Simulation summary

Crystal  Space group  Case  Theory  Remark  E_surf [J/m2]
α-WB  I41/amd  (100) surface, 7.8 Å film  optB88-vdW  doubtful: it includes the strain energy of another functional's geometry  3.8
MgPtIn(110) surface  No. 216  8.9 Å thick film  DFT-r2SCAN  -  1.0
Sc2S2Se  Immm  (100) surface, 3.7 Å film  r²SCAN+SOC  doubtful: it includes the strain energy of another functional's geometry  0.8
Ba2CaS3(001) surface  No. 71  13.0 Å thick film  DFT (LDA)  doubtful: it includes the strain energy of another functional's geometry  0.8
AgCo2NiF8(100) surface  No. 65  9.9 Å thick film  r²SCAN+rVV10  not the ground state  0.9
monoclinic hafnium(IV) oxide(110) surface  No. 14  7.2 Å thick film  DFT-HSE06  -  1.4
ScRu3Sn2(10-10) surface  No. 164  7.8 Å thick film  MACE-MPA-0 (machine-learned potential)  -  1.9
Sc3RhNi2(110) surface  No. 123  8.9 Å thick film  DFT (LDA)  doubtful: it includes the strain energy of another functional's geometry  1.8